Crystal; System; Functional; Remark; Result
a free-standing (10-10) film of 6 cation layers cut from wurtzite (P63mc) ZnO; bare; r²SCAN+rVV10; "not checked against measurements; the k-mesh can miss a band edge"; bulk-referenced electron affinity (average of the two surfaces) 5.08 eV
T-phase (P42/nmc) HfO2 (112) film with 8 layers of metal ions and vacuum on both sides; indexed with a = 3.6 Å, b = 3.6 Å, c = 5.2 Å, 3 × (O → NH) per 36 Å² on each surface; one-shot HSE06 on r²SCAN+rVV10 orbitals and geometries; "not checked against measurements; sensitive to the arrangement of H; the k-mesh can miss a band edge"; bulk-referenced electron affinity (average of the two surfaces) -0.12 eV
(100)-cut slab of B1-MgO (Fm-3m) with 4 cationic layers and vacuum on both sides; no adsorbates; HSE06 on r²SCAN+rVV10 geometries; "not checked against measurements; the k-mesh can miss a band edge"; bulk-referenced electron affinity (average of the two surfaces) -0.57 eV
freestanding (111)-oriented Hf0.5Zr0.5O2 thin film 5 cation layers thick, cut from the ferroelectric orthorhombic Pca2_1 phase; unpassivated surfaces, +3% equibiaxial strain, polar direction c, Hf and Zr ordered in alternate layers; r²SCAN+rVV10; "not checked against measurements; the k-mesh can miss a band edge"; "χ (bulk CBM, P⁺ surface) 2.37 eV; electron affinity (EA) based on the bulk conduction band edge, on the face with negative polarisation charge 2.90 eV"
a free-standing (011) film of 8 cation layers cut from polar orthorhombic (Pca21) ZrO2; polar axis c, with 3 × (O replaced by NH) on each face per 38 Å² cell; HSE06 on r²SCAN+rVV10 geometries; "not checked against measurements; it may have no barrier to the lower form; sensitive to the arrangement of H; only metastable; the k-mesh can miss a band edge"; "χ (bulk CBM, P⁺ surface) 0.13 eV; electron affinity (EA) based on the bulk conduction band edge, on the face with negative polarisation charge 1.25 eV"
freestanding GeO2 thin film with (110) surfaces and 4 cation layers derived from the orthorhombic α-PbO2-type structure (Pbcn); indices defined for lattice constants 4.3, 5.3, 4.8 Å, nothing adsorbed; one-shot HSE06 on r²SCAN+rVV10 orbitals and geometries; "not checked against measurements; the k-mesh can miss a band edge"; bulk-referenced electron affinity (average of the two surfaces) 5.21 eV
free-standing wurtzite (P6_3mc) GaN(10-10) slab with 6 cation layers; 2×1 supercell, 1 NH3 adsorbed on each surface per 33 Å² cell; r²SCAN+rVV10; "not checked against measurements; sensitive to the arrangement of H; the k-mesh can miss a band edge"; bulk-referenced electron affinity (average of the two surfaces) 3.12 eV
isolated slab of 4 cation layers cleaved from bulk rutile SnO2 (P42/mnm) along the (110) plane; 2×1 supercell, 1 NH3 adsorbed on each surface per 43 Å² cell; one-shot HSE06 on r²SCAN+rVV10 orbitals and geometries; "not checked against measurements; sensitive to the arrangement of H; a one-shot gap may be too wide; the k-mesh can miss a band edge"; bulk-referenced electron affinity (average of the two surfaces) 4.34 eV
freestanding (111)-oriented brookite (Pbca) TiO2 film 4 cation layers thick; indices defined for lattice constants 9.2, 5.4, 5.1 Å, nothing adsorbed; one-shot HSE06 on r²SCAN+rVV10 orbitals and geometries; "not checked against measurements; one-shot gaps come out too wide in this compound; the k-mesh can miss a band edge"; "χ (mean of both faces) 3.89 eV; calculated bandgap energy (counting any surface states) 4.42 eV"
freestanding Ga2O3 membrane with (100) faces and 6 cation layers, taken from the β polymorph (C2/m); 2×1 slab supercell, top and bottom each binding 1 NH3 per 35 Å² cell, (hkl) in the 12.2 × 3.0 × 5.8 Å setting; one-shot HSE06 on r²SCAN+rVV10 orbitals and geometries; "not checked against measurements; sensitive to the arrangement of H; the k-mesh can miss a band edge"; bulk-referenced electron affinity (average of the two surfaces) 1.42 eV